{"compound": "Sn2CN4", "space_group": "Aea2, #41", "method": "r2SCAN meta-GGA", "average volume per atom [Å³/atom]": 19.0}